Task: estimate the r²SCAN result for interstitial Co in alpha-SrSiO3 in C2/c.
Answer: binding energy of one added Co atom -4.63 eV, volume that one added Co atom takes up 5.8 Å³ and change of the cell's net moment with one Co atom added 1 μB